Calculated properties

orthorhombic lanthanum cobalt arsenide LaCo2As3 (Pbcm, No. 57) by r2SCAN+rVV10 => density 7.79 g/cm³, energy above competing phases 109 meV/atom, cohesive energy 4.55 eV/atom, states at Fermi level 0.48 per eV per atom
hexagonal intermetallic TaRhZn (P-62m, No. 189), spin-paired calculation by r²SCAN => energy of formation -0.4 eV per atom